Formula  Theory  Remark  Energy of the substitutional H above the most stable state of H there [eV]  Energy of the interstitial H above the most stable state of H there [eV]
hydrogen grain-boundary diffusion along the CSL Σ5 (310)[001] symmetric tilt boundary in face-centred cubic gold  RPBE  the same calculation in r2SCAN missed its lab check  0.01  0.00